crystal, system, functional, remark, transition level above valence band of 4H-SiC (+1/0) [eV], transition level above valence band of 4H-SiC (0/-1) [eV]
C_Si + F near the 4H-SiC/SiO2 interface (polar faces), "5.8 Å deep in 4H-SiC, interface 1, Si-face (0001) 4H-SiC/SiO2", HSE06 hybrid DFT, one site in one model; a metastable level; this method missed its lab check, 1.91, 1.59